DFT results

DFT-PBEsol gives La2InScSe6 (Pm) (remark: doubtful: the cell and its end members may not have kept one structure) an energy of mixing from ScLaSe3 and InLaSe3 in the P21/m structure of 24.37 meV/atom. DFT-PBEsol gives Li4Tl2ICl5 (I-42m) a transverse speed of sound in a polycrystal of 1.388 km/s and an elastic Debye temperature of 160.5 K.